Calculations on a neutral O vacancy (site 1 of 4) in sodium niobium oxide (NaNbO3) (space group No. 26) (cell size N_atoms = 40) with GGA-PBEsol (remark: doubtful) yield a net μ_spin per cell of 0.222 μ_B and a maximum local spin moment of 0.009 μ_B.
With HSE06 hybrid DFT, we obtain for a neutral Sr vacancy (site 1 of 2) in Sr3NbFe2O9 (space group No. 164) (relative to the pure elements, supercell of 45 atoms) (remark: doubtful: it includes the strain energy of another functional's geometry) a defect formation enthalpy ΔH_f of 8.4 eV.